DFT results

At the DFT (PBEsol) level, HfZr3Ru4Co16 (P-43m) shows a cell volume per atom of 12.4 Å^3/atom.

According to PET-OMAD-S (machine-learned potential), trigonal Pb5SnS3Se3 (P3m1) has a polycrystalline shear modulus in the Voigt-Reuss-Hill approximation of 24.31 GPa, a modulus of elasticity (Hill average) of 63.03 GPa, an elastic stiffness coefficient c11 of 83.25 GPa, an elastic stiffness coefficient c12 of 28.57 GPa, an elastic stiffness coefficient c13 of 43.28 GPa and an elastic stiffness coefficient c33 of 67.28 GPa.

At the hybrid DFT (HSE06) level, the (100) tetragonal SrZn2GeSi surface (I4mm) (slab thickness = 8.7 Å) shows a WF of 3.28 eV.

According to SOGGA, the (110) tetragonal Sc3Ru2Al surface (P4/mmm) (slab thickness = 6.9 Å) has a density of states N(E) averaged over approximately E_F ± 0.2 eV of 0.852 states/eV per atom.

According to MS-B86bl, monoclinic Zr3SOSe3Te (Cm) has a density of states N(E) averaged over approximately E_F ± 0.4 eV of 0.152 states/eV per atom.

At the PET-OMat-S (machine-learned potential) level, Hf incorporated on the Yb sublattice (9-fold site) in orthorhombic Yb5Ag3 (Fmmm) (on 1 of 20 sublattice sites) (remark: doubtful: it relaxed to a cell whose proportions differ from the given one's by over 8%) shows a ΔE_sub of 0.88 eV.

At the rVV10 level, a two-dimensional crystal of orthorhombic NbSe5 (Cmcm) (thickness of 2 layers) shows a density of states N(E) averaged over approximately E_F ± 0.2 eV of 0.381 states/eV per atom.

At the OFR2 level, tetragonal BeGeN2 (I-42d) shows a CBM effective mass of 0.37 m_0.

At the r2SCAN+rVV10 level, TlCrO2Cl2 (Pmm2) shows a max. atomic spin moment m_s of 2.622 μB.

According to HSE03, the (100) tetragonal CaAg2GeSi surface (I4mm) (slab thickness = 8.5 Å) has a WF of 3.90 eV.

According to r2SCAN+SOC, monoclinic RhRu6 (C2/m) has a calculated VBM–CBM gap of 0.00 eV.

According to hybrid DFT (HSE06), tetragonal ordered Mg0.5Hg0.5PbP2 (I-4) has a CBM effective mass of 0.03 m_0.